Formula & Space group & Method & Magnetization M [μB/atom] \\
\hline
triclinic ZnAlPO & P1 & r2SCAN+rVV10 & 0.0 \\